With r2SCAN meta-GGA, we obtain for N at the Σ3 (111)[1-10] symmetric tilt grain boundary in bcc Mo (most stable site, one solute atom per 0.69 nm²) a shortest N-Mo distance from the solute of 2.11 angstrom, a net atomic charge of the N solute (Bader) of -1.50 e and an atomic volume of the N solute (Voronoi) of 10.3 Å^3.